First-principles data

MACE-MPA-0 (machine-learned potential) gives the (100) facet of diiron arsenide (Fe2As) [P4/nmm] (8.9 Å film) a surface energy of 1.15 J/m2.